First-principles data

Formula, Space group, System, Method, Remark, Result
Cl substituting for one Al atom at a depth of 2.7 Å in Al-terminated γ-TiAl(110), -, "planes indexed using the cell with four atoms, the chlorine atom shifts off its site when relaxed", RPBE on rescaled rev-vdW-DF2 geometries, the same calculation in rev-vdW-DF2 missed its lab check on pure metals, "substitution energy (Cl taken from gaseous HCl minus ½ H2, Al returned to solid Al) 2.80 eV; segregation energy (from the like site 5.5 Å deep, negative if this site is favored) -0.07 eV"
clean C54-TiSi2(001), -, "O atom (bonded to H and C, and to Ti of the surface) of intact adsorbed acetylacetone (enol), coverage 0.64 × 10¹⁴ cm⁻²", r²SCAN ΔSCF on r²SCAN+rVV10 geometries, "not checked against measurements; the thin slab distorts; the surface is metastable, as it has a lower form", "core-level O 1s binding-energy shift (relative to O bonded to H and C in gaseous Hacac, after adding the adsorbate-free surface's work function) -1.65 eV; initial-state part of the O 1s shift (relative to O bonded to H and C in gaseous Hacac, after adding the adsorbate-free surface's work function) 0.88 eV; final-state (screening) part of the O 1s shift (relative to O bonded to H and C in gaseous Hacac, after adding the adsorbate-free surface's work function) -2.53 eV"
Y-doped tetragonal (P42/nmc) Hf0.25Zr0.75O2 with Y on 12.5% of cation sites and compensating vacancies on 3.12% of O sites, -, "fully relaxed, single Zr21Hf7Y4O62 SQS", PBEsol, "not checked against measurements; the tetragonal cell is distorted, and is tetragonal only on average", shortest edge of the pseudocubic cell 5.110 Å; middle edge of the pseudocubic cell 5.112 Å; longest edge of the pseudocubic cell 5.134 Å
wurtzite GaN containing 8.33 at.% lanthanum relative to total cations, -, "(0001) layer biaxially strained by +2%, one quasi-random Ga44La4N48 structure, one polar domain", r²SCAN+rVV10, this method missed its lab check, "piezoelectric constant d33,f of a clamped film (along its normal) 3.75 pm/V"
CoSi2, Fm-3m, titanium on the silicon site, PBEsol on r²SCAN geometries, not checked against measurements, solution energy (against bulk Ti and bulk Si) 0.03 eV
amorphous Al2O3 with a surface OH density of 7.2 nm⁻², -, "Cl atom (bonded to Ti; one of 4 alike) of intact adsorbed TiCl4, coverage 0.90 × 10¹⁴ cm⁻²", HSE06 ΔSCF on r²SCAN+rVV10 geometries, "not checked against measurements; one small patch, and a learned potential made the glass; the surface is metastable, as it has a lower form", core-level Cl 2p3/2 binding-energy shift (relative to Cl bonded to Ti in gaseous TiCl4) -2.42 eV
CaHfO3 crystallized in a perovskite lattice, -, "(001)-oriented film under +3% biaxial strain, space group P21/m", r²SCAN+rVV10, not checked against measurements, share of O in the valence band edge 0.94; share of Hf in the valence band edge 0.05; share of Hf in the conduction band edge 0.82; share of Ca in the conduction band edge 0.11; share of O in the conduction band edge 0.07
otherwise H-covered Si(110), -, "reaction GeCl2(g) → GeCl2* (addition to dangling bonds; the Ge atom bridges the two sites) at two bonded surface atoms (bare Ge and bare Ge), 1.25 nm² cell", RPBE//r²SCAN+rVV10, not checked against measurements, reaction energy (from the separated reactants to the product) -0.08 eV